PBEsol predicts that Fe substituting for Ru in Sc3RuAl2 (P4/mmm) (1 in 4) has a DOS near EF (about ±0.4 eV) of 0.418 states/eV per atom. r²SCAN gives a substitutional Mn impurity at the Ru site in tetragonal Ge₂MgRu₂ (I4/mmm, #139) (1 of 10 replaced) a DOS near EF (about ±0.4 eV) of 0.404 states/eV per atom, an electron spin polarization in an energy window around EF of -8.29 %, a net spin magnetic moment per cell of 3.358 Bohr magnetons and a largest on-site spin moment of 3.640 Bohr magnetons.